Simulation summary

CuBO2 (I-42d), Ge on B's site, in the growth that favours it most / r2SCAN with HSE06 band edges (remark: further charges may be stable) / formation energy (charge -1, Fermi level at VBM) 4.37 eV
orthorhombic copper cadmium germanium selenide, antisite cadmium on the copper sublattice, in the growth that favours it most / r2SCAN with HSE06 band edges / formation energy (charge +1, Fermi level at VBM) -0.10 eV / formation energy (charge 0, Fermi level at VBM) 0.82 eV
AgBi2InS5 (Cmc21), In vacancy, in the growth that favours it most / r2SCAN with HSE06 band edges / formation energy (charge +1, Fermi level at VBM) 0.66 eV / formation energy (charge -3, Fermi level at VBM) 2.88 eV
Na4HgP2 (#166), antisite mercury on the phosphorus sublattice, in the growth that favours it most / r2SCAN+rVV10 with HSE06 band edges (remark: further charges may be stable) / formation energy (charge +3, Fermi level at VBM) 1.19 eV / formation energy (charge +2, Fermi level at VBM) 0.97 eV / formation energy (charge +1, Fermi level at VBM) 0.62 eV / formation energy (charge -1, Fermi level at VBM) 3.02 eV
high-temperature monoclinic bismuth orthophosphate, nitrogen on the oxygen site, site 2e at 0.76 0.25 0.32, in the growth that favours it most / r2SCAN with HSE06 band edges / formation energy (charge +1, Fermi level at VBM) 1.79 eV / formation energy (charge 0, Fermi level at VBM) 2.61 eV / formation energy (charge -1, Fermi level at VBM) 4.29 eV
Cu4SnP10 (#160), vacancy on the phosphorus sublattice, site 9b at 0.17 0.83 0.33, in the growth that favours it most / r2SCAN with HSE06 band edges / formation energy (charge +1, Fermi level at VBM) 1.12 eV / formation energy (charge 0, Fermi level at VBM) 1.98 eV / formation energy (charge -1, Fermi level at VBM) 2.97 eV / formation energy (charge -2, Fermi level at VBM) 4.15 eV / formation energy (charge -3, Fermi level at VBM) 5.84 eV
Ru2Ge3 (#60), boron on the germanium site, site 8d at 0.17 0.07 0.59, in the growth that favours it most / r2SCAN with HSE06 band edges / formation energy (charge 0, Fermi level at VBM) 1.66 eV / formation energy (charge -1, Fermi level at VBM) 1.66 eV
MgMo3S4 (#2), arsenic on the sulfur site, site 2i at 0.29 0.36 0.64, in the growth that favours it most / r2SCAN with HSE06 band edges (remark: further charges may be stable) / formation energy (charge -1, Fermi level at VBM) 1.71 eV
MgCdSe2 (#115), antisite cadmium on the magnesium sublattice, in the growth that favours it most / r2SCAN+rVV10 with HSE06 band edges / formation energy (charge +2, Fermi level at VBM) 0.78 eV / formation energy (charge 0, Fermi level at VBM) 0.00 eV
Ga7AlAs8 (#216), hydrogen interstitial, in the growth that favours it most / r2SCAN with HSE06 band edges / formation energy (charge +1, Fermi level at VBM) 1.43 eV / formation energy (charge 0, Fermi level at VBM) 2.80 eV / formation energy (charge -1, Fermi level at VBM) 3.00 eV
SrTe3O8 (#84), chlorine on the oxygen site, site 8k at 0.19 0.59 0.19, in the growth that favours it most / r2SCAN with HSE06 band edges / formation energy (charge +1, Fermi level at VBM) 0.02 eV / formation energy (charge 0, Fermi level at VBM) 2.85 eV / formation energy (charge -1, Fermi level at VBM) 5.17 eV
chalcopyrite CuAlSe2 (I-42d), Cu vacancy, in the growth that favours it most / r2SCAN with HSE06 band edges / formation energy (charge 0, Fermi level at VBM) 0.52 eV / formation energy (charge -1, Fermi level at VBM) 0.63 eV